Within vdW-DF-C09, TiTaGe (I4/mmm) (remark: doubtful: it includes the strain energy of another functional's geometry) is found to have a formation enthalpy of -0.50 eV/atom.
K2HgGeSe4 (I-42m) was studied in optB88-vdW (remark: doubtful: it includes the strain energy of another functional's geometry), where its formation enthalpy equals -0.72 eV/atom.